DFT results

## PtFe2 (Fd-3m), (100) slab
r2SCAN results
WF: 4.17 eV

## tricadmium silicate (P4/nmm)
DD-RSH-CAM with spin-orbit coupling results
calculated DD-RSH-CAM minimum direct gap minus fundamental gap: 0.00 eV

## Fe7Mn6 (C2/m), (205) slab
r2SCAN results
WF: 4.21 eV

## Mn2La3S6Cl (P21)
r2SCAN results
magnetization M: 0.00 μB/atom

## cubic GaKRb2F6
HSE06 results
calculated smallest direct gap: 8.46 eV

## NiAs-type FeSb (P63/mmc)
PBEsol+DMFT at 600 K with a fixed double counting results
magnetic-ion character at the poorer band edge in DMFT, set to 0 if gapless or if a wide band determines the gap: 0.00 %

## Co6MoTa (P-6m2), double counting: fixed, kelvin: 600
r2SCAN+DMFT at 600 K with a fixed double counting results
magnetic-ion character at the poorer band edge in DMFT, set to 0 if gapless or if a wide band determines the gap: 0.00 %

## InCd2LiTe4 (I-42m)
r2SCAN+rVV10 results
magnetization M: 0.00 μB/atom